BPSG with an atomic ratio B:P:Si = 3:2:14 (modeled as Si₂₈B₆P₄O₇₅), reaction P=O + HF → P(F)-OH of one molecule with one P=O bond, at one 1.45 Å bond picked as typical, with the attacked P bonded to O at 1.45, O at 1.57, O at 1.57 and O at 1.58 Å, and the double bond's O to P at 1.45 Å, the 2nd of 2 such; r2SCAN+rVV10 (remark: the glass is a bond-switching model); ZPE correction to the energy of the reactant complex (relative to the isolated molecule and pristine glass): 0.07 eV; ΔE_ZPE at the TS (vs. free gas + empty glass): 0.04 eV; change in zero-point energy on reaction (from the free molecule and the empty glass): 0.13 eV
amorphous phase of Hf₂Si₂O₅N₂, reaction Hf-N + H2O → Hf-OH + H-N of one molecule with one Hf-N bond, at one 2.12 Å bond picked as typical, with the attacked Hf bonded to 3 O and 2 N, and the leaving N to 1 Si and 2 Hf at angles of 99° and 135° to the bond; r2SCAN+rVV10 (remark: a learned potential made the glass); ZPE correction to the energy of the reactant complex (relative to the isolated molecule and pristine glass): 0.14 eV
methylated silica glass (SiCOH) with three Si atoms per methyl group (simulation cell Si₃₀C₁₀O₅₅H₃₀), reaction Si-CH3 + HCl → Si-Cl + CH4 of one molecule with one Si-CH3 bond, at one 1.84 Å bond picked for a low product, with the attacked Si bonded to 3 O and 1 C, and the leaving C to 3 H and 1 Si at angles of 111°, 111° and 111° to the bond; r2SCAN+rVV10 (remark: the glass is a bond-switching model); ZPE correction to the energy of the reactant complex (relative to the isolated molecule and pristine glass): 0.05 eV; ΔE_ZPE at the TS (vs. free gas + empty glass): 0.04 eV; ZPE correction to the reaction energy (relative to the free gas and the empty glass, by-product removed to the gas phase): 0.08 eV
amorphous silicon oxycarbide with 9% C and no H (modelled as Si42C10O64), reaction Si-C + H2 → Si-H + H-C of one molecule with one Si-C bond, at one 2.05 Å bond picked for a low transition state, with the attacked Si bonded to 2 O and 2 C, and the leaving C to 4 Si at angles of 100°, 101° and 113° to the bond; r2SCAN+rVV10 (remark: the glass is a bond-switching model); ZPE correction to the energy of the reactant complex (relative to the isolated molecule and pristine glass): 0.02 eV; change in zero-point energy on reaction (from the free molecule and the empty glass): 0.30 eV
amorphous SiC:H with a hydrogen content of 42 at.% (simulation cell Si₄₀C₄₄H₆₀), reaction Si-C + H2O → Si-OH + H-C of one molecule with one Si-C bond, at one 1.9 Å bond picked for a low transition state, with the attacked Si bonded to 4 C, and the leaving C to 4 Si at angles of 86°, 121° and 122° to the bond; r2SCAN+rVV10 (remark: the glass is a bond-switching model); ZPE correction to the energy of the reactant complex (relative to the isolated molecule and pristine glass): 0.07 eV; ΔE_ZPE at the TS (vs. free gas + empty glass): -0.05 eV; change in zero-point energy on reaction (from the free molecule and the empty glass): 0.10 eV
porous organosilicate glass (SiCOH) with two methyl groups to three Si (modelled as Si27C18O45H54), reaction Si-CH3 + H2 → Si-H + CH4 of one molecule with one Si-CH3 bond, at one 1.84 Å bond picked as typical, with the attacked Si bonded to 3 O and 1 C, and the leaving C to 3 H and 1 Si at angles of 111°, 111° and 112° to the bond; r2SCAN+rVV10 (remark: the glass is a bond-switching model); ZPE correction to the energy of the reactant complex (relative to the isolated molecule and pristine glass): 0.02 eV; ZPE correction to the reaction energy (relative to the free gas and the empty glass, by-product removed to the gas phase): 0.19 eV